## OH-terminated α-Al$_{2}$O$_{3}$(0001) with a bridging-OH coverage of 15.3 per nm², reaction O-H* + O-MoF5* → (O)2MoF4* + HF (later ligand exchange; following O-H* + MoF6 → O-MoF5* + HF; the grafted Mo is bonded to one O of the surface), 1.37 nm² cell
transition-state theory on RPBE//r2SCAN+rVV10 results
remark: r2SCAN+rVV10 missed its lab check on barriers; a higher saddle may lie on the way; a lower path may exist
log10 of the rate constant in s⁻¹ at 100 °C: -11.1
log10 of the rate constant in s⁻¹ at 200 °C: -6.3
log10 of the rate constant in s⁻¹ at 300 °C: -3.2
log10 of the rate constant in s⁻¹ at 400 °C: -1.0

## alpha-cristobalite SiO$_{2}$ (101) surface, single silanol coverage 4.9 /nm², reaction O-SiH3* + NH3 → O-SiH2(NH2)* + H2 (co-reactant's ligand exchange; following O-H* + SiH3(NiPr2) → O-SiH3* + HNiPr2; the grafted Si is bonded to one O of the surface), 1.63 nm² cell
transition-state theory on ωB97M-V//r2SCAN+rVV10 results
remark: r2SCAN+rVV10 missed its lab check on barriers; a higher saddle may lie on the way
log10 k$_{ads}$→TS (k in s⁻¹) at 300 °C: -1.7
log10 k$_{ads}$→TS (k in s⁻¹) at 400 °C: 0.0

## clean GaAs(110), reaction Mg (adatom) + Ga (top layer) → Mg (top layer) + Ga (adatom) (an adatom's exchange into the top layer), 1.35 nm² cell
transition-state theory on RPBE//r2SCAN+rVV10 results
remark: not checked against measurements
log10 of the rate constant in s⁻¹ at 400 °C: 5.8
log10 of the rate constant in s⁻¹ at 550 °C: 7.1
log10 of the rate constant in s⁻¹ at 700 °C: 8.1

## (001)-(2×1) surface of Si, clean away from the reaction site, reaction Si2H5* → SiH2* + SiH3* (decomposition of an adsorbed fragment; the group's SiH3 moves to a surface Si atom that is three or more bonds from its site, and its Si atom bonds to a surface Si atom that is two bonds from its site) at the two atoms of one dimer (Si-Si2H5 and Si-H), 2.36 nm² cell
transition-state theory on rev-vdW-DF2//r2SCAN+rVV10 results
remark: r2SCAN+rVV10 missed its lab check on barriers; a state with two lone dangling bonds may have a lower, spin-polarized form; other bonds change too
log10 of the rate constant in s⁻¹ at 400 °C: 1.9
log10 of the rate constant in s⁻¹ at 600 °C: 4.3
log10 of the rate constant in s⁻¹ at 800 °C: 5.9
log10 of the rate constant in s⁻¹ at 1000 °C: 6.9

## hydroxylated β-Ga$_{2}$O$_{3}$(010) surface (5.8 terminal OH nm⁻², 5.8 bridging OH nm⁻²), reaction O-H* + Si2Cl6 → O-Si(SiCl3)Cl2* + HCl (first ligand exchange; SiCl3 = trichlorosilyl), 1.37 nm² cell
transition-state theory on ωB97M-V//r2SCAN+rVV10 results
remark: r2SCAN+rVV10 missed its lab check on barriers; a lower path may exist
log10 k$_{ads}$→TS (k in s⁻¹) at 100 °C: 11.6
log10 k$_{ads}$→TS (k in s⁻¹) at 200 °C: 11.8
log10 k$_{ads}$→TS (k in s⁻¹) at 300 °C: 11.9
log10 k$_{ads}$→TS (k in s⁻¹) at 400 °C: 12.0

## amorphous HfO2 with 6.7 F per nm², ligand transfer F* + AlCl2(CH3) → Cl* + AlFCl(CH3), which hands Cl to a top Hf atom (originally bonded to 5 F and 1 O), 1.19 nm² cell
transition-state theory on rev-vdW-DF2//r2SCAN+rVV10 results
remark: r2SCAN+rVV10 missed its lab check on barriers; a higher saddle may lie on the way; one patch of a glass that a learned potential made; the products lie above the transition state; the surface is metastable, as it has a lower form
log10 k$_{ads}$→TS (s⁻¹) at 150 °C, adsorbed state as reactant: 6.6
log10 k$_{ads}$→TS (s⁻¹) at 250 °C, adsorbed state as reactant: 7.7
log10 k$_{ads}$→TS (s⁻¹) at 350 °C, adsorbed state as reactant: 8.5

## otherwise clean pseudomorphic Si$_{0.75}$Ge$_{0.25}$(001)-2×1 on Si (−1.0% in-plane strain), reaction H* + H* → H2(g) (recombinative desorption) at the two atoms of one dimer (Ge-H and Ge-H), 2.36 nm² cell
transition-state theory on rev-vdW-DF2//r2SCAN+rVV10 results
remark: r2SCAN+rVV10 missed its lab check on barriers; a higher saddle may lie on the way; one random arrangement of the alloy; other bonds change too; the surface rearranged as it relaxed
log10 of the rate constant in s⁻¹ at 400 °C: 1.1
log10 of the rate constant in s⁻¹ at 600 °C: 4.0
log10 of the rate constant in s⁻¹ at 800 °C: 5.8
log10 of the rate constant in s⁻¹ at 1000 °C: 7.0

## otherwise H-terminated Si(001)-(2×1), reaction SiHCl3(g) → SiCl3* + H* (dissociative adsorption) at the two atoms of one dimer (bare Ge and bare Ge), 2.36 nm² cell
transition-state theory on HSE06-D3(BJ)//r2SCAN+rVV10 results
remark: r2SCAN+rVV10 missed its lab check on barriers
log10 k$_{ads}$→TS (k in s⁻¹) at 800 °C: 9.3
log10 k$_{ads}$→TS (k in s⁻¹) at 1000 °C: 9.7